Computed values

r2SCAN run on Lu2VMnC3 (space group Cm) finished: theoretical density = 8.94 g cm⁻³, ΔE vs. competing phases = 1 meV per atom, cohesive energy of the solid = 6.13 eV per atom, D(EF) = 0.32 per eV per atom
HSE06 run on Ni6MnFe2Si3O16 (space group R3m) finished: V/N = 9.7 Å³ per atom
LDA, by a search for non-collinear orders run on L12 Mn3Ir (space group Pm-3m) finished: M_tot (noncollinear) = 0.00 μB per formula unit
r2SCAN+U run on hexagonal CsMnF3 (space group P63/mmc) finished: theoretical density = 4.79 g cm⁻³, ΔE vs. competing phases = -17 meV per atom
r2SCAN run on LaMgSi2 (space group I41/amd) finished: computed band gap Eg = 0.00 eV
r2SCAN run on Cs2ZnSn (space group Cmcm) finished: V/N = 44.1 Å³ per atom
r2SCAN+rVV10 run on Ca2SnI3 (space group P-3m1) finished: E_form = -1.51 eV per atom
r2SCAN run on Ti6CuGa (space group P4/mmm) finished: theoretical density = 5.41 g cm⁻³, ΔE vs. competing phases = 129 meV per atom, cohesive energy of the solid = 4.44 eV per atom, D(EF) = 1.03 per eV per atom
r2SCAN+U run on CuZnV2O6 (space group P-1) (remark: the magnetic order is undecided) finished: net magnetic moment μ = 0.10 μB/atom
r2SCAN run on Rh3CuAl4 (space group P4/mmm), (104)-oriented surface finished: γ_surf = 1.77 J/m2
PBEsol+DMFT at 600 K, paramagnetic run on Nb2VO3 (space group P4/mmm), double counting: following, bands: pbesol, kelvin: 600 finished: DMFT bandgap Eg in the PM phase = 0.0 eV, maximum persistent local magnetic moment along one axis in the paramagnetic state (DMFT) = 1.58 μ_B, highest DMFT-calculated instantaneous local moment along the quantization axis = 2.18 μ_B
r2SCAN run on SiP2O7 (space group C2/c) finished: computed band gap Eg = 6.84 eV
r2SCAN+rVV10 run on Mn2Au3Sb3 (space group C2/m) finished: maximum magnetic moment on an individual atom = 4.17 μ_B, saturation magnetic polarisation Js = 0.00 T, spin polarization ratio at the Fermi energy (absolute value) = 0.00 %, ferromagnetic stabilization energy relative to the lowest competing magnetic order = -41 meV per magnetic atom
r2SCAN run on Mn3FeGe3 (space group C2/m) finished: E_form = -0.11 eV per atom
HSE06 run on α-Zn2V2O7 (space group C2/c) finished: computed band gap Eg = 4.04 eV
r2SCAN+rVV10 run on CrP2N5 (space group C2/m) finished: net magnetic moment μ = 0.00 μB/atom
r2SCAN+rVV10 run on NiGaAlS4 (space group Imma) finished: maximum magnetic moment on an individual atom = 1.38 μ_B, saturation magnetic polarisation Js = 0.00 T, ferromagnetic stabilization energy relative to the lowest competing magnetic order = -44.8 meV per magnetic atom
PBEsol+DMFT at 600 K with a fixed double counting run on Sr2CoRh3 (space group R-3m), double counting: fixed, bands: pbesol, kelvin: 600 finished: proportion of states on the magnetic ions at the poorer edge of the DMFT band gap, defined as 0 if the gap is absent or set by a broad band = 0.00 %
r2SCAN run on La3Ru7 (space group P-6m2) (remark: the magnetic order is undecided) finished: maximum magnetic moment on an individual atom = 0.77 μ_B, saturation magnetic polarisation Js = 0.09 T, spin polarization ratio at the Fermi energy (absolute value) = 17 %, ferromagnetic stabilization energy relative to the lowest competing magnetic order = 2.3 meV per magnetic atom
r2SCAN run on NiPd2Zn (space group I4/mmm) finished: modulus of rigidity (G) = 54 GPa, E-modulus = 146 GPa
r2SCAN+rVV10 run on Hg2SnSiAs4 (space group I-4), (102)-oriented surface finished: γ_surf = 0.65 J/m2
PBEsol+DMFT at 600 K with a fixed double counting run on Sc2PdGe (space group P21/m) finished: proportion of states on the magnetic ions at the poorer edge of the DMFT band gap, defined as 0 if the gap is absent or set by a broad band = 0.00 %
HSE06 run on Rb4K2CdP2Te (space group R-3m) finished: computed minimum direct energy gap = 1.67 eV, computed band gap including spin-orbit coupling = 1.52 eV
HSE06 run on CuAlNF (space group I-42d) finished: computed band gap Eg = 2.37 eV